DFT results

Within LDA, wurtzite AlN with 8.33% Sr and 8.33% Hf on the cation sublattice (0 GPa, Al40Sr4Hf4N48 quasirandom supercell, single configuration) (remark: not checked against measurements) is found to have a lattice constant a of 3.197 Å and a lattice constant c of 5.047 Å.
Within PBE0-D3(BJ) on r2SCAN+rVV10 geometries, amorphous SiOₓ with x = 1.5 (modelled as Si44O66) (over 5 cells of 110 atoms) (remark: the glass is a bond-switching model) is found to have a calculated median gap at Γ with tail states of 4.58 eV.
Si(CH3)2(CHCH2)* dissociation into Si(CH3)(CHCH2)* and CH3* on Cu(111) was studied in rev-vdW-DF2 (remark: not checked against measurements), where its reaction energy (each species adsorbed separately) equals 0.95 eV.
[Fe(C6H5O3)(H2O)4]²⁺ in aqueous solution (octahedral, sextet, ligand bound by 1 carbonyl O and 1 phenolic O; ligand, in any protonation state: maltolate) was studied in ωB97M-V/SMD//B3LYP-D4 with no outer waters, where its Wiberg bond order from Fe to the ligand's phenolic O equals 0.53, its Wiberg bond order from Fe to the ligand's carbonyl O equals 0.32, its lowest Wiberg bond order from Fe to water equals 0.20 and its highest Wiberg bond order from Fe to water equals 0.22.
Within PBEsol on r2SCAN geometries, Sn on N's site at the I2 stacking fault on (0001) in AlN (P63mc) (charge -1) (remark: not checked against measurements) is found to have a segregation energy (on the site nearest the fault plane, negative if bound, from the side of the polar fault on which the guest's energy is lower) of -0.137 eV and a segregation energy (on the lowest site near the fault, negative if bound, from the side of the polar fault on which the guest's energy is lower) of -0.143 eV.
Within LAK on r2SCAN geometries, a Ga atom (bonded to 4 O at 1.83 to 1.86 Å) (the lower in coupling of 2 such) in amorphous InGaZnO4 of low density (4.75 g/cm³) (defect-free, quenched sample 8) (remark: such values missed their lab check; a learned potential made the glass) is found to have a quadrupole coupling C_Q of ⁷¹Ga of -16.7 MHz.
Within r2SCAN on r2SCAN+rVV10 geometries, an N atom (in C6H18N3Si; bonded to 2 C and Si) of reacted SiH(NMe2)3 (split into C6H18N3Si (on Ru) and H (on Ru)) on clean Ru(0001) surface (adsorption density 0.99 nm⁻²) (remark: other products may be lower; the hole is probably overscreened in this small cell) is found to have a Bader charge of N (with the core hole, counting its charge) of -1.32 e and an adsorbate's gain of Bader electrons with the core hole (which overstates the charge transfer) of 0.67.
The reaction MoCl5 → MoCl4* + Cl* at a full inhibitor layer of ethanol (bound by EtOH + OH* → C2H5O* + H2O; 4.7 per nm²), less one molecule per cell, on a-Ta2O5 slab with 4.7 surface OH per nm² (at a gas pressure of 10 Pa, in a 1.27 nm² simulation cell) was studied in transition-state theory on HSE06-D3(BJ)//r2SCAN+rVV10 (remark: not checked against measurements; from a constrained structure, not a true saddle; one patch of a glass that a learned potential made; the slab has a lower form; with estimated vibrations), where its log10 of the rate constant of the reaction from the adsorbed state in s⁻¹ (400 °C) equals 3.7.
Within PBEsol at r2SCAN's lattice, the antimony–carbon complex (Sb_Si–C_Si) in silicon (q = -1, point group Cs, approximately C_3v) is found to have a mean distance from C to 3 Si neighbours (for the defect's C, 64-site cell, one k-point) of 1.913 Å.
W_B in free-standing monolayer h-BN was studied in dielectric-dependent range-separated hybrid r2SCAN (remark: such values missed their lab check), where its transition level above valence band (+2/+1) equals -0.12 eV, its transition level relative to the vacuum level (+2/+1) equals -7.96 eV, its transition level above valence band (+1/0) equals 2.51 eV, its transition level relative to the vacuum level (+1/0) equals -5.34 eV, its transition level above valence band (0/-1) equals 6.29 eV and its transition level relative to the vacuum level (0/-1) equals -1.56 eV.
gaseous Ge(SiH3)⁺ (singlet, cation of: (silyl)germanium) was studied in ωB97X-D3(BJ), where its Hirshfeld charge on the Ge atom equals 0.78 e and its Hirshfeld charge on the silyl ligand equals 0.22 e.
Within rev-vdW-DF2//r2SCAN+rVV10, tetrakis(ethylmethylamido)hafnium adsorbed on a full inhibitor layer of butanal (bound by butanal → C4H8O*; 0.9 per nm²) on amorphous Si3N4 with 4.3 NH2 and 4.3 NH per nm² (1.16 nm² cell) (remark: not checked against measurements; crowded by its periodic images; one patch of a glass that a learned potential made; the slab has a lower form) is found to have a molecular adsorption energy (negative if bound) of -1.18 eV.
Within rev-vdW-DF2, CH3CH2CHC(ads) on the mixed Ni–Si termination of NiSi(010) (unit cell edges b < a < c) (remark: this method missed its lab check) is found to have a formation energy (against CH4(g) and H2(g)) of 2.76 eV.
The reaction [C5H7O2]* + Mo(MeCp)(CO)2(NO) → [C5H7O2]Mo(MeCp)(CO)(NO)* + CO (Mo(MeCp)(CO)2(NO) = dicarbonyl(methylcyclopentadienyl)(nitrosyl)molybdenum) at a full inhibitor layer of acetylacetone (enol) (bound by Hacac + OH* → C5H7O2* + H2O; 3.6 per nm²), less one molecule per cell, on a-Al2O3 slab with 7.2 surface OH per nm² (in-plane cell area 1.11 nm²) was studied in HSE06-D3(BJ)//r2SCAN+rVV10 (remark: not checked against measurements; an unconfirmed saddle; one patch of a glass that a learned potential made; the slab has a lower form), where its transition-state energy (relative to the separated reactants) equals 1.95 eV and its activation barrier (from the adsorbed state) equals 2.63 eV.
Sn_Mo–V_S complex in free-standing monolayer 2H-MoS2 was studied in r2SCAN+rVV10+SOC (remark: such values missed their lab check), where its transition level above valence band (-1/-2) equals 1.94 eV, its transition level below conduction band (-1/-2) equals -0.21 eV and its transition level relative to the vacuum level (-1/-2) equals -4.19 eV.
Ge-doped t-Hf0.5Zr0.5O2 (P42/nmc, 6.25% Ge on cation sites) (epitaxially strained to the (111) plane of the polar phase at +2% biaxial strain, in its own lowest-energy orientation, single Hf15Zr15Ge2O64 SQS) was studied in LDA (remark: not checked against measurements; the tetragonal cell is distorted, and is tetragonal only on average), where its shortest edge of the pseudocubic cell equals 5.016 Å, its middle edge of the pseudocubic cell equals 5.072 Å and its longest edge of the pseudocubic cell equals 5.164 Å.